Ag2CdSiTe3S (Cm) / r2SCAN with independent particles and HSE06's gap / difference in optical absorption threshold between polarizations 0.49 eV / ion-clamped dielectric constant within the independent-particle approximation (IPA) 7.92 / photovoltaic efficiency limit for an absorber thickness of 500 nm 25.2 % / abs. coeff. (589 nm) 5.01 per μm
Hg1 P1 (R-3m), gap: own, wavelength: 589, thickness: 500 / r2SCAN with independent particles and r2SCANh's gap / difference in optical absorption threshold between polarizations 0.00 eV / abs. coeff. (589 nm) 54.76 per μm / photovoltaic efficiency limit for an absorber thickness of 500 nm 14.0 % / ion-clamped dielectric constant within the independent-particle approximation (IPA) 18.20
CdTiO3 (Pnma), gap: HSE06, wavelength: 589, thickness: 500 / r2SCAN with independent particles and HSE06's gap / difference in optical absorption threshold between polarizations 0.07 eV / abs. coeff. (589 nm) 0.00 per μm / photovoltaic efficiency limit for an absorber thickness of 500 nm 0.1 % / ion-clamped dielectric constant within the independent-particle approximation (IPA) 5.57 / Abbe number Vd 17.4
calcite LuBO3 (R-3c), gap: HSE06, wavelength: 470, thickness: 500 / r2SCAN with independent particles and HSE06's gap / difference in optical absorption threshold between polarizations 0.06 eV / abs. coeff. (470 nm) 0.00 per μm / photovoltaic efficiency limit for an absorber thickness of 500 nm 0.0 % / ion-clamped dielectric constant within the independent-particle approximation (IPA) 3.16 / Abbe number Vd 66.5
MgSc2Se4 spinel, gap: HSE06, wavelength: 589, thickness: 500 / r2SCAN with independent particles and HSE06's gap / difference in optical absorption threshold between polarizations 0.00 eV / abs. coeff. (589 nm) 0.05 per μm / photovoltaic efficiency limit for an absorber thickness of 500 nm 12.0 % / ion-clamped dielectric constant within the independent-particle approximation (IPA) 6.46
cubic spinel ZnIn2O4, gap: HSE06, wavelength: 589, thickness: 500 / r2SCAN with independent particles and HSE06's gap / difference in optical absorption threshold between polarizations 0.00 eV / abs. coeff. (589 nm) 0.00 per μm / photovoltaic efficiency limit for an absorber thickness of 500 nm 1.3 % / ion-clamped dielectric constant within the independent-particle approximation (IPA) 3.81 / Abbe number Vd 24.4
chalcopyrite CuAlS2 (I-42d), gap: HSE06, wavelength: 589, thickness: 500 / r2SCAN with independent particles and HSE06's gap / difference in optical absorption threshold between polarizations 0.17 eV / abs. coeff. (589 nm) 0.00 per μm / photovoltaic efficiency limit for an absorber thickness of 500 nm 1.9 % / ion-clamped dielectric constant within the independent-particle approximation (IPA) 5.57 / Abbe number Vd 17.5
tetragonal CuCr2O4 (I41/amd) / r2SCAN+U with independent particles and r2SCAN+U's gap / difference in optical absorption threshold between polarizations 0.18 eV / ion-clamped dielectric constant within the independent-particle approximation (IPA) 8.00 / abs. coeff. (589 nm) 9.70 per μm / photovoltaic efficiency limit for an absorber thickness of 30 nm 5.3 %
orthorhombic Ca2Si (Pnma) / r2SCAN+rVV10 with independent particles and HSE06's gap / difference in optical absorption threshold between polarizations 0.50 eV / ion-clamped dielectric constant within the independent-particle approximation (IPA) 12.77 / photovoltaic efficiency limit for an absorber thickness of 500 nm 15.7 % / abs. coeff. (589 nm) 49.58 per μm
Ga1 In1 Se3 (P61), gap: own, wavelength: 589, thickness: 500 / r2SCAN with independent particles and r2SCANh's gap / difference in optical absorption threshold between polarizations 0.10 eV / abs. coeff. (589 nm) 0.00 per μm / photovoltaic efficiency limit for an absorber thickness of 500 nm 11.4 % / ion-clamped dielectric constant within the independent-particle approximation (IPA) 6.57
Ag2 S2 Se1 Sn1 (Cc), gap: HSE06, wavelength: 589, thickness: 500 / r2SCAN with independent particles and HSE06's gap / difference in optical absorption threshold between polarizations 0.25 eV / abs. coeff. (589 nm) 13.78 per μm / photovoltaic efficiency limit for an absorber thickness of 500 nm 28.3 % / ion-clamped dielectric constant within the independent-particle approximation (IPA) 7.89
Mg2 Te3 Zn1 (Cc), gap: HSE06, wavelength: 440, thickness: 500 / r2SCAN with independent particles and HSE06's gap / difference in optical absorption threshold between polarizations 0.02 eV / abs. coeff. (440 nm) 0.00 per μm / photovoltaic efficiency limit for an absorber thickness of 500 nm 5.8 % / ion-clamped dielectric constant within the independent-particle approximation (IPA) 5.79 / Abbe number Vd 9.65
alpha-MnMoO4, gap: own, wavelength: 589, thickness: 100 / r2SCAN+U with independent particles and r2SCAN+U's gap / difference in optical absorption threshold between polarizations 0.22 eV / abs. coeff. (589 nm) 0.00 per μm / photovoltaic efficiency limit for an absorber thickness of 100 nm 5.3 % / ion-clamped dielectric constant within the independent-particle approximation (IPA) 4.63
Mg4 O9 W2 (C2/c) / r2SCAN+U with independent particles and r2SCAN+U's gap / difference in optical absorption threshold between polarizations 0.26 eV / ion-clamped dielectric constant within the independent-particle approximation (IPA) 4.22 / abs. coeff. (589 nm) 5.29 per μm
cubic antiperovskite Sr3SbN, gap: G0W0, wavelength: 193, thickness: 500 / r2SCAN with independent particles and G0W0's gap / difference in optical absorption threshold between polarizations 0.00 eV / abs. coeff. (193 nm) 149.19 per μm / photovoltaic efficiency limit for an absorber thickness of 500 nm 27.6 % / ion-clamped dielectric constant within the independent-particle approximation (IPA) 7.29
Cu1 Nb1 O3 (C2/m) / r2SCAN with independent particles and HSE06's gap / difference in optical absorption threshold between polarizations 0.10 eV / ion-clamped dielectric constant within the independent-particle approximation (IPA) 5.54 / photovoltaic efficiency limit for an absorber thickness of 500 nm 14.7 % / abs. coeff. (589 nm) 0.00 per μm